PBEsol predicts that KH$_2$PO$_3$Te (#8) (remark: doubtful) has an orientationally averaged effective hole mass (harmonic average) of 1.632 m0.